Simulation summary

When the reaction 1/2 F2(g) → F(surface) on F/Cu(100) with 7.9 F atoms nm⁻² adsorbed on the originally clean surface (in-plane supercell area: 1.01 nm2) is calculated with RPBE//r2SCAN+rVV10 (remark: r2SCAN+rVV10 missed its lab check), the average reaction energy from zero to this coverage is -2.57 eV and the average reaction energy from 3.9 per nm² to this coverage is -2.49 eV.
When the reaction HF(g) → HF(surface, split or whole) on tetragonal SrTiO3(001) (SrO termination), clean at the outset, carrying 14.9 adsorbed HF per nm² (in-plane supercell area: 1.21 nm2) is calculated with RPBE//r2SCAN+rVV10 (remark: not checked against measurements; a rebuilt layer, which a real surface needn't reach), the average reaction energy from zero to this coverage is -1.32 eV and the average reaction energy from 9.9 per nm² to this coverage is -1.18 eV.
When the reaction F(g) → F(surface) on F/W(100) with 2.5 F atoms nm⁻² adsorbed on the originally clean surface (in-plane supercell area: 0.80 nm2) is calculated with RPBE//r2SCAN+rVV10 (remark: r2SCAN+rVV10 missed its lab check; r2SCAN+rVV10's magnetism here may be an artefact), the average reaction energy from zero to this coverage is -5.31 eV.
When the reaction O(surface) + 2 HBr(g) → 2 Br(surface) + H2O(g) on Br-substituted hexagonal La2O3(0001), initially bare, with 5.8 O per nm² each swapped for 2 Br (in-plane supercell area: 1.20 nm2) is calculated with r2SCAN+rVV10 (remark: not checked against measurements; a rebuilt layer, which a real surface needn't reach), the average reaction energy from zero to this coverage is -3.03 eV and the average reaction energy from 3.3 per nm² to this coverage is -3.00 eV.
We ran RPBE//r2SCAN+rVV10 on the reaction 1/2 Cl2(g) → Cl(surface) on bare GaAs(110) following chlorine adsorption, 17.7 × 10¹⁴ cm⁻² Cl added (in-plane supercell area: 1.35 nm2) (remark: r2SCAN+rVV10 missed its lab check on metals; a rebuilt layer, which a real surface needn't reach) and found that its average reaction energy from 13.3 per nm² to this coverage is -0.64 eV.
When the reaction 1/2 Cl2(g) → Cl(surface) on bare 2×2-reconstructed Si(111) containing adatoms and rest atoms, following chlorine adsorption to 3.9 × 10¹⁴ cm⁻² (in-plane supercell area: 1.53 nm2) is calculated with rev-vdW-DF2//r2SCAN+rVV10 (remark: r2SCAN+rVV10 missed its lab check on metals), the average reaction energy from zero to this coverage is -2.56 eV and the average reaction energy from 2.6 per nm² to this coverage is -2.40 eV.
We ran HSE06//r2SCAN+rVV10 on the reaction OH(surface) + HCl(g) → Cl(surface) + H2O(g) on GaN (10-10) slab with every top Ga bonded to one OH and every top N to one H, after swapping 4.1 OH/nm² for Cl (in-plane supercell area: 0.99 nm2) (remark: not checked against measurements) and found that its average reaction energy from zero to this coverage is -0.48 eV and its average reaction energy from 2.0 per nm² to this coverage is -0.43 eV.
We ran r2SCAN+rVV10 on the reaction 1/2 S2(g) → S(surface) on bare TiN(100) following sulfur adsorption, 1.4 × 10¹⁴ cm⁻² S added (in-plane supercell area: 0.71 nm2) (remark: not checked against measurements; a rebuilt layer, which a real surface needn't reach) and found that its average reaction energy from zero to this coverage is -1.77 eV.